{"formula": "La2Cu3Sn", "sg": "Fmmm, No. 69", "xc": "r2SCAN meta-GGA", "σ_abs/V for a small spherical nanoparticle in water at λ = 400–700 nm [μm²/μm³]": 24, "σ_abs/V for a small spherical nanoparticle in water at λ = 700–1350 nm [μm²/μm³]": 6.5}
{"formula": "NiCu2Au", "sg": "Pmmm", "xc": "r2SCAN meta-GGA", "density of states at the Fermi level [per eV per atom]": 0.38}
{"formula": "CaMnTeO6", "sg": "P312, No. 149", "xc": "r²SCAN+U", "ratio of bulk modulus to shear modulus": 1.91, "speed of longitudinal sound waves [km s⁻¹]": 6.46, "transverse acoustic velocity [km s⁻¹]": 3.59, "vm [km s⁻¹]": 4.00, "Debye temp. [K]": 514, "κ_min [W m-1 K-1]": 1.4}
{"formula": "K2Be3Mn2F12", "sg": "P213", "xc": "r²SCAN+U", "dNN(Be–F) [Å]": 1.54, "dNN(Mn–F) [Å]": 2.10, "dNN(K–F) [Å]": 2.78}